Simulation summary

[PBEsol] (2/3 ML H + 1/3 ML Cl)/Si(111) under an applied strain of −2%: energy change upon grafting = -0.235 eV per site